Calculated properties

With r2SCAN meta-GGA, we obtain for the (111) surface of ZrPtSn (space group F-43m) a surface energy of 1.71 J/m².